1. Cs$_{2}$GeSe$_{4}$ [P-1, #2], neutral vacancy on the Cs sublattice (site 2 of 2), 28-atom cell, from the pure elements: DFT (PBEsol) formation energy 3.5 eV
2. Cs$_{4}$AuBr$_{3}$ [Cmmm, #65], neutral antisite Br on the Au sublattice, 32-atom cell, from the pure elements: r2SCAN+D3(BJ) formation energy -3.9 eV
3. Sc$_{6}$Ru$_{5}$Fe [Immm, #71], neutral antisite Sc on the Ru sublattice (site 2 of 3), 24-atom cell, from the pure elements: DFT (LDA) (remark: doubtful: it includes the strain energy of another functional's geometry) formation energy 0.6 eV
4. Cs$_{2}$TeCl$_{4}$I$_{2}$ [I4/m, #87], neutral antisite Cl on the I sublattice, 36-atom cell, from the pure elements: MACE-MPA-0 (machine-learned potential) formation energy -0.6 eV
5. Sc$_{4}$NiCu$_{3}$ [P4/mmm, #123], neutral vacancy on the Sc sublattice (8-fold site), 32-atom cell, from the pure elements: PET-OMat-S (machine-learned potential) formation energy 2.3 eV
6. Au$_{4}$Cu$_{3}$In [C2/m, #12], neutral antisite Cu on the In sublattice, 32-atom cell, from the pure elements: BEEF-vdW (remark: doubtful: it includes the strain energy of another functional's geometry) formation energy -0.1 eV
7. Ag$_{4}$Cu$_{3}$ [R3m, #160], neutral native Ag interstitial, 28-atom cell, Ag-rich: r2SCAN+D3(BJ) (remark: doubtful: it includes the strain energy of another functional's geometry) formation energy 1.5 eV
8. Sr$_{2}$Cu$_{4}$GeAs$_{3}$ [P-4m2, #115], neutral vacancy on the As sublattice (5-fold site), 30-atom cell, from the pure elements: DFT (PBEsol) formation energy 2.9 eV
9. Sr2Zn7In [P-4m2], neutral Zn vacancy (site 1 of 5), 30-atom cell, from the pure elements: PET-OMat-S (machine-learned potential) formation energy 0.9 eV
10. NaY$_{2}$AgSe$_{4}$ [P2/m, #10], neutral vacancy on the Se sublattice (next to 1 Ag, 2 Na and 3 Y), 32-atom cell, from the pure elements: hybrid DFT (HSE06) (remark: doubtful: it includes the strain energy of another functional's geometry) formation energy 3.5 eV
11. TiPdAl [P6$_{3}$/mmc, #194], neutral antisite Ti on the Pd sublattice, 36-atom cell, from the pure elements: N12 (remark: doubtful: it includes the strain energy of another functional's geometry) formation energy 1.1 eV
12. W2Si [I4/mcm], neutral W vacancy, 24-atom cell, Si-rich: DFT (PBEsol) formation energy 1.7 eV
13. Sc$_{5}$TiRu$_{6}$ [Cmmm, #65], neutral vacancy on the Ru sublattice (next to 6 Ru, 6 Sc and 2 Ti), 36-atom cell, from the pure elements: MACE-MPA-0 (machine-learned potential) formation energy 1.4 eV
14. La$_{2}$Pd$_{3}$NiGa$_{2}$ [P3m1, #156], neutral native Pd interstitial, 32-atom cell, from the pure elements: DFT (PBEsol) (remark: doubtful: a label or description may not fit the structure that was computed) formation energy -0.5 eV
15. RbAg$_{2}$FeV$_{2}$O$_{8}$ [P-3, #147], neutral native Fe interstitial, 42-atom cell, from the pure elements: DFT (PBEsol) (remark: not the ground state) formation energy 1.5 eV
16. BaSr$_{2}$ZnF$_{8}$ [P2/m, #10], neutral vacancy on the F sublattice (4-fold site), 36-atom cell, from the pure elements: DFT (PBEsol) formation energy 5.2 eV
17. Mg$_{3}$IrCu$_{2}$ [P-3m1, #164], neutral antisite Cu on the Mg sublattice (next to 5 Cu and 3 Ir), 48-atom cell, from the pure elements: r2SCAN+rVV10+SOC (remark: doubtful: it includes the strain energy of another functional's geometry) formation energy 0.7 eV
18. La$_{3}$ZrO [Pm-3m, #221], neutral vacancy on the O sublattice, 40-atom cell, from the pure elements: DFT (r2SCAN) formation energy 7.1 eV
19. TiMo$_{3}$Te$_{8}$ [P-6m2, #187], neutral vacancy on the Te sublattice (site 1 of 4), 36-atom cell, from the pure elements: rVV10 formation energy 2.1 eV
20. La2InSi2 [P4/mbm], neutral Si vacancy, 30-atom cell, from the pure elements: DFT (PBEsol) formation energy 1.4 eV
21. Y3Sc2In3N8 [Cm], neutral Y-on-In antisite (site 3 of 3), 32-atom cell, from the pure elements: hybrid DFT (HSE06) (remark: doubtful: it includes the strain energy of another functional's geometry) formation energy -4.1 eV
22. La$_{2}$Ag$_{3}$Zn$_{4}$In [P-4m2, #115], neutral vacancy on the Ag sublattice (4-fold site), 30-atom cell, from the pure elements: optPBE-vdW (remark: doubtful: it includes the strain energy of another functional's geometry) formation energy 0.9 eV
23. Pb$_{7}$SnS$_{6}$Se$_{2}$ [P-1, #2], neutral O at an interstitial site, 32-atom cell, from the pure elements: BLYP (remark: doubtful: it includes the strain energy of another functional's geometry) formation energy 0.1 eV
24. YTaGe [I4/mmm, #139], neutral antisite Ge on the Ta sublattice, 30-atom cell, from the pure elements: hybrid DFT (HSE06) (remark: doubtful: it includes the strain energy of another functional's geometry) formation energy 0.1 eV
25. Ti$_{5}$Pt$_{3}$ [P6$_{3}$/mcm, #193], neutral vacancy on the Ti sublattice (8-fold site), 32-atom cell, Ti-rich: hybrid DFT (HSE06) (remark: doubtful: it includes the strain energy of another functional's geometry) formation energy 1.6 eV
26. Al$_{3}$NP$_{2}$ [P3m1, #156], neutral vacancy on the P sublattice (site 1 of 4), 48-atom cell, from the pure elements: vdW-DF-C09 (remark: doubtful: it includes the strain energy of another functional's geometry) formation energy 2.6 eV
27. Ti$_{2}$Pd$_{2}$Au$_{2}$InAl [P-4m2, #115], neutral vacancy on the Al sublattice, 32-atom cell, from the pure elements: DFT (PBEsol) formation energy 2.3 eV
28. SrSnF$_{6}$ [P312, #149], neutral vacancy on the F sublattice, 24-atom cell, from the pure elements: hybrid DFT (HSE06) (remark: doubtful: it includes the strain energy of another functional's geometry) formation energy 5.0 eV
29. PdBiTe [P213], neutral Te vacancy, 24-atom cell, from the pure elements: DFT (PBEsol) formation energy 2.0 eV
30. Y$_{3}$Sn$_{7}$ [Cmmm, #65], neutral vacancy on the Sn sublattice (site 3 of 4), 30-atom cell, Y-rich: hybrid DFT (HSE06) (remark: doubtful: it includes the strain energy of another functional's geometry) formation energy 0.0 eV
31. La$_{2}$Cr$_{2}$C$_{3}$ [C2/m, #12], neutral N at an interstitial site, 28-atom cell, from the pure elements: PET-MAD-S 1.6 (machine-learned potential) formation energy -1.3 eV
32. FeCl$_{4}$ [Cmmm, #65], neutral native Fe interstitial, 30-atom cell, Cl-rich: BEEF-vdW (remark: doubtful: it includes the strain energy of another functional's geometry) formation energy -0.6 eV